an extra Pb atom in porous organosilicate glass (SiCOH) with two methyl groups to three Si, charge 0, mean over cells' lowest sites by DFT-r2SCAN (remark: not checked against measurements; the glass is a bond-switching model) -> E_sol (ref. bulk Pb) 2.26 eV, formation energy with μ_Pb set to the energy of an isolated Pb atom -0.55 eV
amorphous Ta4N5 with one added Ir atom, relaxed from the largest voids, mean over sites by RPBE on r2SCAN geometries (remark: not checked against measurements; a learned potential made the glass; the glass settled further at some sites) -> E_sol (ref. bulk Ir) 1.02 eV
Ni3Al (Pm-3m), interstitial B, most stable site, B next to 6 Ni, B taken from α-rhombohedral B by PBEsol on rescaled r2SCAN geometries (remark: not checked against measurements; run without spin, though r2SCAN would give the crystal moments) -> E_sol (no ZPE) -1.00 eV
amorphous Si4O5N2 with one added Zn atom, charge +2, Fermi level at mid-gap, mean over cells' lowest sites by PBEsol on r2SCAN geometries (remark: not checked against measurements; a learned potential made the glass) -> E_sol (ref. bulk Zn) 2.33 eV, formation energy with μ_Zn set to the energy of an isolated Zn atom 0.74 eV
interstitial In impurity in hydrogenated silicon carbonitride dielectric (amorphous SiCN:H, [H] = 39 at.%), charge +2, Fermi level at mid-gap, mean over cells' lowest sites by HSE06 on r2SCAN geometries (remark: not checked against measurements; the glass is a bond-switching model; charge or spin leaves the guest in some cells; the glass settled further in some cells) -> formation energy with μ_In set to the energy of an isolated In atom 1.67 eV
Si2 W1 (I4/mmm), Ta in an interstitial position (Ta_i) by RPBE on r2SCAN geometries (remark: not checked against measurements; may not be converged with the cell's size; it pushes an atom of W off its site) -> dissolution energy of Ta, referenced to bulk Ta 7.56 eV
N1 Ti2 (P4_2/mnm), Cu atom occupying a Ti lattice site (Cu_Ti) by PBEsol on r2SCAN geometries (remark: not checked against measurements) -> defect formation energy of dissolved Cu, chemical potentials fixed by bulk Cu and bulk Ti 3.28 eV
Al1 Ru1 (Pm-3m), Au atom occupying a Ru lattice site (Au_Ru) by PBEsol on r2SCAN geometries (remark: not checked against measurements) -> defect formation energy of dissolved Au, chemical potentials fixed by bulk Au and bulk Ru -0.30 eV
Si3 Ti5 (P6_3/mcm), Ni atom occupying a Ti lattice site (Ni_Ti), the lowest of the inequivalent sites, rich limits set by the pure elements or spontaneous vacancies, ignoring other compounds by optB86b-vdW on r2SCAN geometries (remark: not checked against measurements; a lower electronic state may exist) -> Ni impurity formation energy in the Ti-rich limit, referenced to bulk Ni 0.92 eV, Ni impurity formation energy in the Si-rich limit, referenced to bulk Ni -0.32 eV
N1 Ti1 (Fm-3m), I in an interstitial position (I_i), most stable site, I takes a site of N and pushes that atom out, I next to 6 Ti and 13 N, host N displaced off the lattice sites, I taken from HI with release of H2 by r2SCAN+rVV10 on rescaled r2SCAN geometries (remark: not checked against measurements; the small cell strains the interstitial, raising its energy) -> E_sol (no ZPE) 14.99 eV, dissolution energy with r2SCAN zero-point correction 15.03 eV
interstitial Ga atom in amorphous hydrogenated silicon nitride, a-SiN:H, containing 20 at.% H, charge 0, mean over cells' lowest sites by HSE06 on r2SCAN geometries (remark: not checked against measurements; the glass is a bond-switching model; the guest binds to a flaw of the glass in some cells) -> formation energy with μ_Ga set to the energy of an isolated Ga atom -0.94 eV
Al3 Ru2 (I4/mmm), O in an interstitial position (O_i), most stable site, O taken from H2O with release of H2 by r2SCAN+rVV10 on rescaled r2SCAN geometries (remark: not checked against measurements) -> E_sol (no ZPE) 1.22 eV, dissolution energy with r2SCAN zero-point correction 1.01 eV
densified amorphous SiO2, one triplet O2 molecule, at one cell's lowest site, centred 2.47 Å from the nearest atom of the undisturbed glass, closest contact O to O 2.65 Å by rev-vdW-DF2 on r2SCAN+rVV10 geometries (remark: not checked against measurements; the glass is a bond-switching model; the search can miss sites where the gas takes an electron or reacts) -> gas insertion energy E_ins (w.r.t. the free gas, negative for binding) 0.21 eV
N1 W1 (Pm-3m), Zn atom occupying a N lattice site (Zn_N), rich limits set by the pure elements or spontaneous vacancies, ignoring other compounds by RPBE on r2SCAN geometries (remark: not checked against measurements) -> Zn impurity formation energy in the W-rich limit, referenced to bulk Zn 2.51 eV, Zn impurity formation energy in the N-rich limit, referenced to bulk Zn 2.99 eV
amorphous TiSi2O6 with one added Cu atom, charge +2, Fermi level at mid-gap, mean over cells' lowest sites by r2SCAN+rVV10 on r2SCAN geometries (remark: not checked against measurements; a learned potential made the glass) -> E_sol (ref. bulk Cu) 1.36 eV, formation energy with μ_Cu set to the energy of an isolated Cu atom -2.78 eV
Al3 Sc1 (Pm-3m), Cr atom occupying a Sc lattice site (Cr_Sc), rich limits set by the pure elements or spontaneous vacancies, ignoring other compounds by PBEsol on r2SCAN geometries (remark: not checked against measurements) -> Cr impurity formation energy in the Al-rich limit, referenced to bulk Cr 0.47 eV, Cr impurity formation energy in the Sc-rich limit, referenced to bulk Cr 2.36 eV